Calculated properties

Calculations on Ti4NbNi4P4 (space group I4/m) with r2SCAN yield a DOS(EF) of 0.74 per eV per atom.
With r2SCAN+rVV10, we obtain for KNa2NbBr8 (space group P-1, No. 2) a hole eff. mass (16° from [10−1]) of 5.3 m_e, a hole eff. mass (20° from [1−11]) of 9.2 m_e and a hole eff. mass (22° from [111]) of 12 m_e.
With r2SCAN+rVV10, we obtain for antimony-121 Mössbauer spectra of YSb4Te7 (space group P-3m1, No. 164) a mean IS (vs. InSb) of -5.86 mm/s.
With r2SCAN, we obtain for Ba5Si2N6 (space group P212121) a stiffness coefficient c11 of 115 GPa, a stiffness coefficient c12 of 45.8 GPa, a stiffness coefficient c13 of 54.4 GPa, a stiffness coefficient c22 of 87.7 GPa, a stiffness coefficient c23 of 49.3 GPa and a stiffness coefficient c33 of 122 GPa.
With r2SCAN, we obtain for Zn4GaSn (space group F-43m) an absorptive part of the interband relative permittivity at 0.5 eV of 144, an absorptive part of the interband relative permittivity at 0.75 eV of 86, an absorptive part of the interband relative permittivity at 1 eV of 53, an absorptive part of the interband relative permittivity at 1.25 eV of 69, an absorptive part of the interband relative permittivity at 1.5 eV of 36 and an absorptive part of the interband relative permittivity at 2 eV of 16.
Calculations on Pt5P2 (space group C2/c) with r2SCAN yield an ωp of 3.54 eV, a Fermi velocity vF (rms) of 4.35 ×10⁵ m/s, a bulk resistivity × electron mean free path of 18.1 ×10⁻¹⁶ Ω m², an ωp,min of 3.06 eV, a maximum Drude plasma frequency of 3.93 eV and a resistivity × MFP along the best axis of 14.8 ×10⁻¹⁶ Ω m².
Calculations on Rb4HgBi2 (space group R-3m, No. 166) with r2SCAN+rVV10 yield a Bi 6p orbital occupancy per atom of 4.5 and a DOS-weighted average of E − E_VBM over occupied Bi 6p states of -0.67 eV.
Calculations on C13H9BF2N2S (space group Cc, No. 9) with HSE06 yield a calculated minimum direct energy gap of 2.31 eV and a calculated Eg (with SOC) of 2.31 eV.
Calculations on Mg3Ag3Ga2 (space group P-62m, No. 189) with r2SCAN yield an unscreened free-carrier plasma energy ħω_p of 6.11 eV, a lowest bare plasma energy over all polarisations of 5.19 eV, a ħω of the lowest plasmon of 10.22 eV, a Q_LSP (−ε′/ε″) at 633 nm of 0.59, a fraction of incident sunlight absorbed by an opaque specimen of 25 % and a luminous transmittance of a 10 nm thick film of 16 %.
With r2SCAN, we obtain for Sr2Pt4Sn3Sb (space group P-4m2) a real relative permittivity (n² − k²) at 633 nm of -9.3 and an ε2 at 633 nm of 15.
With r2SCAN, we obtain for Ra2Lu(BO3)2Cl (space group P2_1/m, No. 11) an average Bader charge of Ra of 1.66 e, an average Bader charge of Lu of 2.28 e, an average Bader charge of B of 2.39 e, an average Bader charge of O of -1.59 e and an average Bader charge of Cl of -0.84 e.
With r2SCAN, we obtain for Y2(CN2)NI (space group Cmmm, No. 65) an E_form of -1.36 eV per atom.